Simulation summary

Formula  Symmetry  experimental value  Theory  Result
BaCl₆Pb₂  P6̄2m  -  r2SCAN+rVV10  density ρ 5.32 g/cm^3; energy relative to the most stable decomposition products 33 meV per atom; cohesive energy 3.76 eV per atom
CsGe  C2/c  CsGe (cubic, P-43n): density = 4.28 g/cm³  r2SCAN  density ρ 4.17 g/cm^3; energy relative to the most stable decomposition products 10 meV per atom; cohesive energy 2.59 eV per atom
In₂S₂Te  Cmc2₁  -  r2SCAN+rVV10  density ρ 4.75 g/cm^3; cohesive energy 3.39 eV per atom
molybdenum(III) sulfide (Mo₂S₃)  P2₁/m  density = 5.91 g/cm³ (288 K)  r2SCAN  density ρ 5.72 g/cm^3; energy relative to the most stable decomposition products 63 meV per atom; cohesive energy 4.82 eV per atom; DOS(E_F) 0.33 per eV per atom
INbS  F4̄3m  -  r2SCAN+rVV10  density ρ 5.44 g/cm^3; energy relative to the most stable decomposition products 10 meV per atom; cohesive energy 4.81 eV per atom
As₂Au₁₅Ba₂  R3̄m  -  r2SCAN  density ρ 14.19 g/cm^3; energy relative to the most stable decomposition products 89 meV per atom; cohesive energy 3.47 eV per atom; DOS(E_F) 0.32 per eV per atom
LuS₂  P2₁/c  -  r2SCAN  density ρ 6.93 g/cm^3; energy relative to the most stable decomposition products 80 meV per atom; cohesive energy 5.27 eV per atom
CdZnTe2  I-42d  -  r2SCAN  density ρ 5.67 g/cm^3; energy relative to the most stable decomposition products 4 meV per atom; cohesive energy 2.33 eV per atom
Ge₃NiPd₄Sr  Cmcm  -  r2SCAN  density ρ 8.28 g/cm^3; cohesive energy 4.42 eV per atom; DOS(E_F) 0.39 per eV per atom
MgO₅V₂  Cmcm  -  r2SCAN+U  density ρ 3.39 g/cm^3; energy relative to the most stable decomposition products 18 meV per atom
BiI₂La₂  P3̄m1  -  r2SCAN  density ρ 5.87 g/cm^3; energy relative to the most stable decomposition products -24 meV per atom; cohesive energy 4.08 eV per atom; DOS(E_F) 0.40 per eV per atom
ZrAsBr  Pmmn  -  r2SCAN+rVV10  density ρ 5.11 g/cm^3; cohesive energy 4.75 eV per atom